Calculated properties

formula, space group, functional, electron effective mass [m_0]
cubic Rb7NaSi8, Pa-3, r2SCAN, 1.30